Simulation summary

## LiGa(CO3)2·10H2O in P-1
r²SCAN+rVV10 results
rigidity modulus: 16 GPa
E: 41 GPa

## SmRu2B2 (samarium ruthenium boride) in Fddd
r2SCAN results
rigidity modulus: 60 GPa
E: 163 GPa

## indium monosulfide (InS) in Pnnm
r2SCAN results
rigidity modulus: 19 GPa
E: 47 GPa

## CoMnO2 (cobalt manganese oxide) in Pmn21
r2SCAN results
rigidity modulus: 22 GPa
E: 62 GPa